DFT results

Calculations on a Zn atom (bonded to 3 O; to 4 O without the defect; 2.39 Å from the defect) at an O vacancy holding one H (charge -1; as H on metal; the missing O was bonded to 2 Ga and 1 Zn; nearest metals Ga at 1.8 Å, Ga at 1.9 Å, Zn at 2.4 Å, Zn at 3.1 Å and Zn at 3.3 Å) in low-density amorphous InGaZnO4 (5.24 g/cm³) with r2SCAN (remark: such values missed their lab check; a learned potential made the glass; metals trap two of the electrons, and in HSE06 such forms are almost never as stable as charge +1) yield a quadrupole coupling C_Q of ⁶⁷Zn of 54.7 MHz and a field-gradient asymmetry η of 0.04.